Q: What does LDA give for Pb₇S₅Se₂ (I4/mmm, #139)?
A: The theoretical gap between the highest occupied and lowest unoccupied levels is 0.042 eV.

Task: estimate the GW (G0W0 from r2SCAN) result for the neutral F self-interstitial (Fᵢ) in BiFS (Pnma, #62) (24-atom cell) (remark: doubtful).
Answer: theoretical largest energy gap near the Fermi level 1.320 eV

Q: What does r2SCAN give for BiPd₂ (P6̄2m, #189)?
A: The electronic density of states near the Fermi level (within about 0.4 eV) is 0.470 states/eV per atom.

Q: What does PBEsol give for a neutral W vacancy (next to 2 Ti and 6 W) in TiW7 (Im-3m) (32-atom cell, W-rich)?
A: The formation enthalpy is 4.0 eV.

Q: What does PBEsol give for a neutral Sb monovacancy (V_Sb) (8-fold site) in AlRb₆Sb₃ (P2₁/m, #11) (40-atom cell, from the pure elements)?
A: The formation enthalpy is 2.4 eV.

Q: What does r2SCAN give for neutral Kr in an interstitial position (Krᵢ) in FeO₃Sr₂ (Immm, #71) (30-atom cell)?
A: The largest host-atom relaxation distance is 2.461 angstrom.

Q: What does HSE06 give for the (100) surface of FrTl2Cl3 (I4/mmm) (7.0 Å film)?
A: The electron affinity (EA) is 2.3 eV.

Q: What does HSE06 give for a neutral Ni monovacancy (V_Ni) (next to 4 Ni and 6 Si) in Ge₂Ni₇PdSi₆ (Pm, #6) (32-atom cell)?
A: The electronic density of states near the Fermi level (within about 0.4 eV) is 0.236 states/eV per atom.